First-principles data

| Formula | Functional | Remark | Shortest interfacial Zn–Mo bond, adsorbate Zn to surface Mo [Å] | Shortest interfacial O–Mo bond, adsorbate O to surface Mo [Å] | Intra-adsorbate Zn–O bond length [Å] |
|---|---|---|---|---|---|
| ZnO* on Mo(110) | rev-vdW-DF2 | some starts fell apart, so it may be short-lived | 2.54 | 1.80 | 2.04 |